Q: What does WC give for Na3Li2F5 [R-3m] (remark: doubtful)?
A: The hole effective mass (harmonic mean over directions) is 3.074 m_e.

Task: estimate the PBEsol+D3(BJ) result for zinc-blende GaSb [F-43m].
Answer: V/N 28.1 A^3/atom

Task: estimate the PBE+D3(BJ) result for NaCu7O4 [C2/m, monoclinic].
Answer: electron effective mass m* 1.70 m_e

Q: What does SevenNet-0 (machine-learned potential) give for Hf4TiCN4 [R3m, rhombohedral]?
A: The heat of formation is -1.64 eV atom⁻¹.

Task: estimate the DFT (PBEsol) result for La2NiSiO6 [P4/mmm, tetragonal] (remark: not the ground state).
Answer: magnetic moment 0.05 μB/atom

Task: estimate the DFT (PBE) result for Sb2AsPO10 [C2, monoclinic] (-2.25% uniaxial strain parallel to [001]).
Answer: hole effective mass (harmonic mean over directions) 2.249 m_e, total energy per atom referenced to zero strain 5.152 meV atom⁻¹ and uniaxial stress (+ tensile, − compressive) -5.112 GPa

Task: estimate the PBEsol+D3(BJ) result for ordered SnS1.5Se0.5 [P3m1, trigonal] (-3% (11-20) biaxial strain) (remark: doubtful: the gap is so narrow that the bands may be crossed or inverted).
Answer: computed E_gap 0.08 eV

Q: What does DFT (PBEsol) give for FeOsBi2I2 [P2/m] (-1.5% biaxial strain in the (100) plane)?
A: The lattice parameter a is 5.893 Å, the b-axis lattice constant is 3.738 Å, the unit-cell parameter c is 6.386 Å, the volumetric mass density is 10.87 g/cm^3, the average nearest-neighbor distance ⟨d_NN⟩ is 2.580 Å and the smallest first-neighbour distance of iron is 2.522 Å.

Task: estimate the DFT (PBEsol) result for a sheet of Sb.
Answer: average in-plane Young's modulus of the sheet 33.83 N/m

Q: What does r2SCAN meta-GGA give for NiRu [R-3m]?
A: The DOS within ~0.2 eV of E_F is 1.155 states/eV per atom and the average Fermi velocity is 4.125 10⁵ m/s.

Task: estimate the RPBE result for Li3PSeS3 [Ama2] (remark: doubtful: it includes the strain energy of another functional's geometry).
Answer: relative energy vs. Cm ordering 2.359 meV atom⁻¹

Task: estimate the DFT (PBE) result for LiNaTa2O6 [R3].
Answer: hole effective mass (harmonic mean over directions) 2.708 m_e